Computed values

[ωB97X-D3(BJ)] post-reaction complex of the abstraction Nb(CH₃)₃Cl₂ + H → Nb(CH₃)₃Cl + HCl in the gas phase, doublet: entropy difference ΔS vs. free reactants (298 K, 1 bar) = -51.0 J/(mol K)
[ωB97X-D3(BJ)] encounter complex in the gas-phase protolytic reaction of Al(CH₃)F₂ with HF yielding AlF₃ and CH₄, singlet: entropy difference ΔS vs. free reactants (298 K, 1 bar) = -118.7 J/(mol K), net Hirshfeld charge on the first reactant moiety = -0.19 e
[ωB97X-D3(BJ)] association complex formed by MoO₂Br₂ and Ga(CH₃)₃ in the gas phase before they exchange ligands to yield MoO₂(CH₃)Br and Ga(CH₃)₂Br, singlet: entropy difference ΔS vs. free reactants (298 K, 1 bar) = -157.3 J/(mol K), net Hirshfeld charge on the first reactant moiety = 0.14 e
[ωB97X-D3(BJ)] the product complex of the gas-phase ligand exchange Ru(acac)2(CO)2 + Al(CH3)3 → Ru(acac)(CH3)(CO)2 + Al(acac)(CH3)2, singlet; acac: acetylacetonate: entropy difference ΔS vs. free reactants (298 K, 1 bar) = -206.7 J/(mol K), net Hirshfeld charge on the first reactant moiety = 0.13 e
[ωB97X-D3(BJ) (ωB97X-V for some structures)] reactant complex of the gas-phase abstraction Ru(C6H6)(chd) + O → Ru(cyclo[CH2CHCHCHCHCH])(C6H6) + OH, triplet; chd: 1,3-cyclohexadiene: entropy difference ΔS vs. free reactants (298 K, 1 bar) = -92.0 J/(mol K)
[ωB97X-D3(BJ)] intermediate of the gas-phase protolysis Pt(CH3)2CpCl + HCl → Pt(CH3)CpCl2 + CH4, singlet, whose only reacting bonds are the old Pt-C and the new H-C: entropy difference ΔS vs. free reactants (298 K, 1 bar) = -129.0 J/(mol K), length of the additional Pt-H bond between the two reactants = 1.92 angstrom, Pt–H Mayer BO (additional inter-reactant bond) = 0.19, net Hirshfeld charge on the first reactant moiety = 0.59 e
[ωB97X-D3(BJ)] product complex of the gas-phase protolysis MnCp2 + HCOOH → Mn(HCOO)Cp + CpH, sextet (remark: a ground state's spin is unsure): entropy difference ΔS vs. free reactants (298 K, 1 bar) = -148.4 J/(mol K)
[ωB97X-D3(BJ)] encounter complex of Pt(CH₃)₂(CO) and SiH₂Cl₂ en route to the oxidative-addition product PtH(SiHCl₂)(CH₃)₂(CO) in the gas phase, singlet: entropy difference ΔS vs. free reactants (298 K, 1 bar) = -169.2 J/(mol K), length of the additional Pt-Cl bond between the two reactants = 2.54 angstrom, Pt–Cl Mayer BO (additional inter-reactant bond) = 0.24, net Hirshfeld charge on the first reactant moiety = -0.06 e
[ωB97X-D3(BJ)] an intermediate of the gas-phase ligand exchange Ta(CH3)F4 + Al(CH3)3 → Ta(CH3)2F3 + Al(CH3)2F, singlet, with both the old and the new bonds: entropy difference ΔS vs. free reactants (298 K, 1 bar) = -181.2 J/(mol K), net Hirshfeld charge on the first reactant moiety = -0.05 e
[ωB97X-D3(BJ)] RhF₆···HN(CH₃)₂ reactant complex on the gas-phase protonolysis pathway to Rh(N(CH₃)₂)F₅ + HF, quartet: entropy difference ΔS vs. free reactants (298 K, 1 bar) = -119.9 J/(mol K), net Hirshfeld charge on the first reactant moiety = -0.68 e, Nα − Nβ on the first reactant fragment = 2.01
[ωB97X-D3(BJ)] post-reactive complex for AlF₃ + In(CH₃)₃ → Al(CH₃)F₂ + In(CH₃)₂F (ligand exchange, gas phase), singlet: entropy difference ΔS vs. free reactants (298 K, 1 bar) = -168.9 J/(mol K), length of the additional F-In bond between the two reactants = 2.23 angstrom, F–In Mayer BO (additional inter-reactant bond) = 0.25, net Hirshfeld charge on the first reactant moiety = -0.28 e
[ωB97X-D3(BJ)] encounter complex in the gas-phase protolytic reaction of TaF₅ with PH₃ yielding Ta(PH₂)F₄ and HF, singlet: entropy difference ΔS vs. free reactants (298 K, 1 bar) = -137.3 J/(mol K), net Hirshfeld charge on the first reactant moiety = -0.31 e